DFT results

Formula	Space group	Theory	Remark	ΔE$_{f}$ [eV/atom]	experiment
ordered TiNb$_{0.5}$Ta$_{0.5}$Al$_{4}$	Cm	r2SCAN meta-GGA	doubtful: it includes the strain energy of another functional's geometry	-0.42	-
alpha-TiCl$_{3}$	R$\bar{3}$	PBE+D3(BJ)	-	-1.70	formation enthalpy -172.5 kcal/mol (BiI3 type, 298 K)
Cd$_{2}$AsI	P3m1	PBE+D3(BJ)	-	-0.27	-
ordered In$_{0.5}$Al$_{0.5}$Se	Cm	MACE-MPA-0+D3(BJ) (machine-learned potential)	doubtful: it relaxed to a cell whose proportions differ from the given one's by over 8%	-0.54	-
Pt$_{3}$NiAl$_{6}$	P3m1	GGA-PBEsol	-	-0.89	-
PbCdSeTe	R3m	PET-OMat-S (machine-learned potential)	-	-0.42	-
RuIr	P$\bar{6}$m2	GGA-PBEsol	-	-0.03	-
ordered In$_{0.5}$Ga$_{0.5}$Se$_{0.75}$Te$_{0.125}$S$_{0.125}$	Amm2	GGA-PBEsol	-	-0.44	-
Sb$_{2}$BiBrI$_{2}$	P2$_{1}$	PET-MAD-S 1.6+D3(BJ) (machine-learned potential)	doubtful: it relaxed to a cell whose proportions differ from the given one's by over 8%	-0.33	-
orthorhombic WTe$_{2}$	-	PBE+D3(BJ)	-	-0.09	formation enthalpy -38 kJ/mol (single crystal, 298.15 K, fluorine combustion calorimetry)
In$_{4}$PN$_{3}$	P$\bar{4}$3m	PBE+D3(BJ)	doubtful: it includes the strain energy of another functional's geometry	0.09	-
ordered Hf$_{0.5}$Zr$_{0.5}$O$_{2}$	Pmmn	BLYP	doubtful: it includes the strain energy of another functional's geometry	-3.55	-